Calculated properties

Compound, Symmetry, Case, Functional, Remark, Result
GeSi3O8, "P3, No. 143", +1.6% uniaxial deformation along [0001], GGA-PBEsol, -, harmonic average of the effective mass of holes over crystal directions 1.919 m0; energy relative to the unstrained structure 2.491 meV/atom; applied uniaxial stress (σ > 0 for tension) 3.152 GPa
ScInGa2S6, "R3, No. 146", -, GGA-PBEsol, -, harmonic average of the effective mass of holes over crystal directions 0.847 m0
Cd5ZnS6, Cm, -, GLLB-SC, -, harmonic average of the effective mass of holes over crystal directions 0.393 m0
h-boron nitride, "P63/mmc, No. 194", -, TPSS, doubtful, harmonic average of the effective mass of holes over crystal directions 0.980 m0
Ga4SeS3, "P3m1, No. 156", -0.75% biaxial strain parallel to (0001), GGA-PBE, -, harmonic average of the effective mass of holes over crystal directions 0.368 m0
Li5TaO5, "C2/m, No. 12", -, optB88-vdW, doubtful, harmonic average of the effective mass of holes over crystal directions 1.911 m0
Mg5CdO6, "C2/m, No. 12", "(001) biaxial strain, ε∥ = +1.5%, ε⊥ = 0", GGA-PBE, -, harmonic average of the effective mass of holes over crystal directions 1.308 m0
YSc2AlN4, Fmmm, -, WC, doubtful: the gap is so narrow that the bands may be inverted, harmonic average of the effective mass of holes over crystal directions 0.300 m0
K2NiF4-type Ca2SiO4, I4/mmm, +1% biaxial strain in the (110) plane, r²SCAN, doubtful, harmonic average of the effective mass of holes over crystal directions 1.086 m0
orthorhombic tridymite (silicon(IV) oxide), "C2221, No. 20", +1% biaxial strain parallel to (100), GGA-PBE, doubtful, harmonic average of the effective mass of holes over crystal directions 2.286 m0
ZrSn3S8, -, "sheet, -2.4% biaxial strain in its plane", LDA, -, harmonic average of the effective mass of holes over crystal directions 0.325 m0
chalcopyrite magnesium silicon arsenide, -, -, LDA, -, harmonic average of the effective mass of holes over crystal directions 0.222 m0; G_Hill 28.10 GPa; aggregate Young's modulus Y (VRH) 73.73 GPa; elastic modulus C11 103.1 GPa; elastic modulus C12 46.81 GPa
K2Ca2Cl5Br, "Cmmm, No. 65", -, LDA (VWN), doubtful, harmonic average of the effective mass of holes over crystal directions 1.539 m0
PbCdSSe, "P3m1, No. 156", -0.5% uniaxial deformation along [11-20], SCAN, -, harmonic average of the effective mass of holes over crystal directions 0.516 m0
A-type gadolinium sesquioxide, -, -3% uniaxial deformation along [11-20], r²SCAN, -, harmonic average of the effective mass of holes over crystal directions 1.032 m0; max. atomic spin moment ms 6.750 μ_B
lanthanum orthotantalate, "P-4m2, No. 115", -, LAK, -, harmonic average of the effective mass of holes over crystal directions 4.343 m0
tungsten triselenide, "P4/ncc, No. 130", -1% biaxial strain parallel to (001), PBE+D3(BJ), -, harmonic average of the effective mass of holes over crystal directions 0.825 m0; energy relative to the unstrained structure 2.398 meV/atom; average in-plane stress (σxx + σyy)/2 (tensile > 0) -1.359 GPa
Mg3Y2P4, "P-43m, No. 215", -, GGA-PBE, -, harmonic average of the effective mass of holes over crystal directions 0.571 m0
BST 50/50, "P4/mmm, No. 123", +1.2% uniaxial deformation along [100], r²SCAN, doubtful, harmonic average of the effective mass of holes over crystal directions 1.191 m0
RbAlPBr, "Cc, No. 9", "(100) biaxial strain, ε∥ = +1.5%, ε⊥ = 0", vdW-DF-C09, -, harmonic average of the effective mass of holes over crystal directions 1.826 m0; energy relative to the unstrained structure 2.157 meV/atom; average in-plane stress (σxx + σyy)/2 (tensile > 0) 0.732 GPa
Al6Se5S, "Cm, No. 8", -, PBE+D3, -, harmonic average of the effective mass of holes over crystal directions 0.449 m0
strontium aluminum tantalate, "P4/mmm, No. 123", -, GGA-PBE, doubtful, harmonic average of the effective mass of holes over crystal directions 1.388 m0
W3MoSe8, "Pmm2, No. 25", +1.5% biaxial strain parallel to (010), rev-vdW-DF2, -, harmonic average of the effective mass of holes over crystal directions 0.859 m0; energy relative to the unstrained structure 5.992 meV/atom; average in-plane stress (σxx + σyy)/2 (tensile > 0) 3.129 GPa
Sc2InN3, "P-3m1, No. 164", -, GGA-PBE, -, harmonic average of the effective mass of holes over crystal directions 0.404 m0
Sc2In2Al3N7, R3m, -, r²SCAN, -, harmonic average of the effective mass of holes over crystal directions 0.733 m0
LaH2F, "P6/mmm, No. 191", -, WC, doubtful, harmonic average of the effective mass of holes over crystal directions 0.293 m0
rock-salt NaBr, Fm-3m, -, WC, -, harmonic average of the effective mass of holes over crystal directions 0.979 m0
ScZnAlC2, P-4m2, -, GGA-PBE, -, harmonic average of the effective mass of holes over crystal directions 2.148 m0
Al3P2As, "I-4m2, No. 119", -, GGA-PBE, -, harmonic average of the effective mass of holes over crystal directions 0.313 m0; G_Hill 45.86 GPa; aggregate Young's modulus Y (VRH) 114.6 GPa; elastic modulus C11 146.1 GPa; elastic modulus C12 28.08 GPa
zircon-type bismuth vanadium tetraoxide, -, +1.2% uniaxial deformation along [110], GGA-PBE, -, harmonic average of the effective mass of holes over crystal directions 0.893 m0; energy relative to the unstrained structure 0.213 meV/atom; applied uniaxial stress (σ > 0 for tension) 0.456 GPa
MgP2O6, P42/mnm, -, GGA-PBEsol, -, harmonic average of the effective mass of holes over crystal directions 1.625 m0; G_Hill 141.1 GPa; aggregate Young's modulus Y (VRH) 354.5 GPa; elastic modulus C11 302.7 GPa; elastic modulus C12 215.3 GPa
Ge2SSe, "P21/m, No. 11", -0.8% uniaxial deformation along [100], GLLB-SC, -, harmonic average of the effective mass of holes over crystal directions 0.500 m0